triclinic C28H28CdCl2N8 (P-1); r²SCAN+rVV10; elastic stiffness constant C45 0.0 GPa; elastic stiffness constant C46 -0.6 GPa; elastic stiffness constant C56 -0.8 GPa
triclinic NiU3O10 (P-1); r²SCAN+U; elastic stiffness constant C44 68.9 GPa; elastic stiffness constant C55 69.7 GPa; elastic stiffness constant C66 78.1 GPa; elastic stiffness constant C14 -12.9 GPa; elastic stiffness constant C15 -5.9 GPa; elastic stiffness constant C16 2.4 GPa
hexagonal UNiAl (P-62m); r²SCAN; elastic stiffness constant C11 160 GPa; elastic stiffness constant C12 64.3 GPa; elastic stiffness constant C13 94.4 GPa; elastic stiffness constant C33 205 GPa; elastic stiffness constant C44 63.4 GPa
Ti5In2Ga (I4/mmm); r²SCAN; elastic stiffness constant C11 149 GPa; elastic stiffness constant C12 109 GPa; elastic stiffness constant C13 69.0 GPa; elastic stiffness constant C33 166 GPa; elastic stiffness constant C44 82.0 GPa; elastic stiffness constant C66 95.2 GPa
tetragonal Y2PdZn (P4/mmm); r²SCAN; elastic stiffness constant C11 124 GPa; elastic stiffness constant C12 55.7 GPa; elastic stiffness constant C13 58.9 GPa; elastic stiffness constant C33 126 GPa; elastic stiffness constant C44 39.5 GPa; elastic stiffness constant C66 31.0 GPa
triclinic Co7(HPO4)4(PO4)2 (P-1); r²SCAN+U; elastic stiffness constant C11 212 GPa; elastic stiffness constant C12 83.4 GPa; elastic stiffness constant C13 68.6 GPa; elastic stiffness constant C22 200 GPa; elastic stiffness constant C23 83.5 GPa; elastic stiffness constant C33 165 GPa
rhombohedral Sc8C4O (R-3m); r²SCAN; elastic stiffness constant C11 252 GPa; elastic stiffness constant C12 65.6 GPa; elastic stiffness constant C13 42.3 GPa; elastic stiffness constant C33 206 GPa; elastic stiffness constant C44 55.5 GPa; elastic stiffness constant C14 15.8 GPa
monoclinic VOF2 (vanadium oxydifluoride) (C2); r²SCAN+U; elastic stiffness constant C44 65.1 GPa; elastic stiffness constant C55 32.2 GPa; elastic stiffness constant C66 34.0 GPa; elastic stiffness constant C15 27.8 GPa; elastic stiffness constant C25 1.0 GPa; elastic stiffness constant C35 2.5 GPa